First-principles data

interstitial H2O (molecular or as 2 OH) in a-In-Ga-Zn-O with In:Ga:Zn = 5:1:3, mean over sites beside voids, Fermi level at the conduction band minimum, against water vapour
functional: r²SCAN
remark: a learned potential made the glass; not checked against measurements, and a related check on crystals missed; without dispersion
formation energy (charge 0, as two hydroxyls): -1.30 eV
formation energy (charge 0, as a whole molecule): -0.44 eV

vacant W site in amorphous W39Si23N38, mean value over the sites sampled
functional: PBEsol on r2SCAN geometries
remark: not checked against measurements; a learned potential made the glass; sites were chosen for an easy hop of the host's atom
formation energy under W-rich conditions (μ_W set to bulk W): 1.41 eV

AlH(N(CH3)3) adsorbed on the Ru (0001) facet
functional: RPBE//rev-vdW-DF2
remark: the same calculation in rev-vdW-DF2 missed its lab check
ΔEf [Al(s), CH4(g), NH3(g), H2(g) reference]: 1.23 eV

Al(N(CH3)2)(Me-amd) adsorbed on Al/Ni-terminated NiAl(110), Me-amd: N,N'-dimethylacetamidinate
functional: rev-vdW-DF2
remark: this method missed its lab check
ΔEf [Al(s), CH4(g), NH3(g), H2(g) reference]: 2.88 eV

interstitial O near the interface of amorphous HfO2 on amorphous InGaZn4O7, 3.3 Å into the amorphous InGaZn4O7 from interface 1, bonded to 1 O + 2 Zn at charge 0, bonded to 1 Hf + 3 Zn at charge -2, Fermi level at the VBM of amorphous InGaZn4O7, against O2 molecules
functional: HISS
remark: one site in one model; not checked against measurements
formation energy, charge state 0: 0.86 eV

Mo(PhEt) adsorbed on Mo(111), PhEt: ethylbenzene
functional: RPBE//rev-vdW-DF2
remark: the same calculation in rev-vdW-DF2 missed its lab check
formation energy (reference species: Mo(s), CH4(g), H2(g)): 7.48 eV

Si(CH3)(OCH(CH2N(CH3)2)(CH3)) adsorbed on Cu(111)
functional: rev-vdW-DF2
remark: this method missed its lab check
formation energy against CH4(g), SiH4(g), H2O(g), NH3(g) and H2(g): 2.98 eV

O_i in low-density a-InGaZnO4 (ρ = 4.75 g/cm³), at a site where it rests at charge 0 as a peroxide ion, with O bonded to Zn at 1.96 Å, Ga at 2.13 Å, and O bonded to Zn at 2.02 Å, In at 2.16 Å, Fermi level at the conduction band minimum, against ½O2
functional: HSE
remark: a learned potential made the glass; not checked against measurements, and a related check on crystals missed; a single hole may be bound too weakly; one site in one model
formation energy of the defect in the -1 charge state: -0.18 eV

O vacancy with two H inside, in amorphous InGaZnO (cation ratio In:Ga:Zn = 10:1:1), site-averaged, Fermi level at the conduction band minimum (n-type limit), ½O2 and ½H2 references
functional: HSE
remark: a learned potential made the glass; not checked against measurements
formation energy of the defect in the +2 charge state: 1.65 eV
formation energy of the defect in the 0 charge state: 3.74 eV

SiF adsorbed on the Si-terminated NbSi2(10-12) surface
functional: optB88-vdW//rev-vdW-DF2
remark: the same calculation in rev-vdW-DF2 missed its lab check
formation energy (gas-phase references: HF, SiH4, H2): -1.78 eV

adsorbed Ir(CH3C(O)CHC(CH2)O) on IrAl(110) with mixed Al/Ir termination
functional: optB88-vdW//rev-vdW-DF2
remark: the same calculation in rev-vdW-DF2 missed its lab check
ΔEf [Ir(s), CH4(g), H2O(g), H2(g) reference]: 5.46 eV

interstitial O in amorphous In-Ga oxide (In:Ga = 3:1), at a site where it rests at charge 0 as a peroxide ion, with O bonded to In at 2.20 Å, In at 2.24 Å, and O bonded to Ga at 1.89 Å, In at 2.14 Å, Fermi level at the conduction band minimum, against ½O2
functional: DD-PBE0
remark: a learned potential made the glass; not checked against measurements, and a related check on crystals missed; one site in one model
formation energy of the defect in the 0 charge state: 0.70 eV
formation energy of the defect in the -2 charge state: -1.06 eV